Simulation summary

- Hf2Ti2NbC3N2 in Imm2: DFT (r2SCAN) ΔEf -1.34 eV per atom
- GaAl5As2P4 in Pm: PET-OMAD-S (machine-learned potential) ΔEf -0.49 eV per atom
- MgCd2ZnS4 (magnesium cadmium zinc sulfide) in P3m1: DFT-PBEsol ΔEf -0.85 eV per atom
- TaNb3O8 (tantalum niobium oxide) in Cmmm: DFT (r2SCAN) ΔEf -2.83 eV per atom
- Na4TeO5 in P-1: DFT-PBE ΔEf -1.55 eV per atom
- Y2TaNbO8 (yttrium tantalum niobium oxide) in Immm: AM05 ΔEf -3.20 eV per atom
- Al2In3P3Sb2 in Cm: DFT (r2SCAN) ΔEf -0.36 eV per atom
- boron oxide (B2O3) in R-3c: r²SCAN+rVV10 ΔEf -2.56 eV per atom [experimental value: B2O3 (amorphous, vitreous): formation enthalpy = -1252.2 kJ/mol (298 K)]